DFT results

formula & symmetry & functional & formation enthalpy [eV per atom] \\
\hline
K2SiH6 & P-3m1 & RPA@r²SCAN & -0.21 \\
YZn5 & F-43m & MACE-MPA-0 (machine-learned potential) & -0.15 \\
InGe2SbSe5 & P3m1 & r²SCAN+rVV10 & -0.31 \\
LaInSe2 & R-3m & DFT-PBEsol & -1.30 \\
AgAlTe2 & Pmn21 & DFT (r2SCAN) & -0.36 \\
Cu2In2STe3 & C2 & MACE-MPA-0 (machine-learned potential) & -0.34 \\
ZrOsIrAl & F-43m & PET-OMAD-S+D3(BJ) (machine-learned potential) & -0.71 \\
AuCuGa2Se4 & I-42m & PET-MAD-S 1.6+D3(BJ) (machine-learned potential) & -0.44 \\